Computed values

* In$_3$Al$_2$ScN$_6$ (P31m, #157): DFT-PBEsol (remark: doubtful) average ε$_∞$ 6.448, zero-frequency electronic refractive index (directional average) 2.539
* ScTlTe2 (R-3m), Sb substituting for Te, 1 in 14: DFT-HSE06 ΔE$_{sub}$ 1.61 eV
* SnCd$_3$K$_2$P$_4$ (Cm, #8): DFT-PBEsol volume 25.3 A^3/atom
* PtLaMg (P31m, #157): rev-vdW-DF2 DOS within ~0.4 eV of E$_F$ 0.691 states/eV per atom